Calculated properties

We ran AM05 on PtCoO2 (space group R-3m) (+1.5% uniaxial strain along [0001]) and found that its density of states within about 0.2 eV of the Fermi level is 0.256 states/eV per atom, its mean Fermi velocity is 4.808 10⁵ m/s, its energy relative to the unstrained cell is 3.915 meV/atom and its uniaxial stress, positive in tension is 8.064 GPa.
When Hf3Mn2Pd (space group P4/mmm) (+1% biaxial strain in the (110) plane) is calculated with SCAN+rVV10, the density of states within about 0.2 eV of the Fermi level is 0.279 states/eV per atom.